DFT results

r2SCAN+D3(BJ) run on SiBr4 (space group P21/c), at 1.5 GPa (remark: doubtful) finished: mean electron effective mass = 0.70 m_e